The etch step (*O)2SiF2 + HF(g) → (*O)SiF3 + *OH (HF breaking the Si-O back bond, with a neighbouring group of the surface as the proton's relay; once the site has reacted with 1 HF) on α-cristobalite SiO2(101) with 4.9 NH2 per nm² (1.63 nm² cell) was studied in HSE06-D3(BJ)//r2SCAN+rVV10 with a CCSD(T) cluster correction (remark: not checked against measurements; the surface is metastable, as it has a lower form), where its energy of adsorption before reaction (negative = favourable) equals -0.53 eV and its energy of the product state with respect to the non-interacting reactants equals -0.42 eV. The reaction Ge-H* + Zr(NMe2)4 → Ge-Zr(NMe2)3* + HNMe2 (ligand exchange on a hydrogen-ended surface) on H-covered Ge(100)-(2×1) at 1 ML (one H per dimer atom) (1.28 nm² surface cell) was studied in HSE06-D3(BJ)//r2SCAN+rVV10 (remark: not checked against measurements), where its ΔE_ads before reaction (negative if bound) equals -0.88 eV, its E_rxn (separated products vs. separated reactants) equals -0.81 eV, its reaction energy excluding product desorption (separated reactants to adsorbed products) equals -1.23 eV and its energy of desorption of the gaseous product equals 0.42 eV.